Computed values

| Crystal | System | Functional | Remark | Mean ICOHP of the intact back bonds to N before the modification (surface Al bonded to 1 F of the added atoms) [eV] | Mean ICOHP of the intact back bonds to N after the modification (surface Al bonded to 1 F of the added atoms) [eV] |
|---|---|---|---|---|---|
| AlN(0001) surface precovered with 3/4 ML NH₂ and 1/4 ML NH₃ atop Al, with 2.0 HF per nm² then adsorbed | 1.00 nm² slab cell | r2SCAN+rVV10 | from a provisional projection; the polar slab has an unscreened field | -5.71 | -5.75 |